Q: What does ωB97M-V//ωB97X-D3(BJ) give for the gas-phase dissociation Si(OMe)3(dmae)⁺ → Si(OMe)3 + dmae⁺ (rearranged) (dmae: 2-dimethylaminoethoxo) (remark: not checked against measurements)?
A: The dissociation energy at 0 K is 2.81 eV.

Q: What does DFT (PBEsol) give for the band of the symmetric C-H stretch of CH2 bonded to two C (one mode per cell) at the reacting site after the step Ru(chd)(CO)3 → Ru(chd)(CO)2* + CO (chd = 1,3-cyclohexadiene) on hydroxylated α-Al2O3(0001) surface with 15.3 bridging OH groups per nm² (1.4 nm² cell) (remark: such values missed their lab check in r2SCAN+rVV10; the product may have lower forms)?
A: The harmonic wavenumber is 2938 cm-1.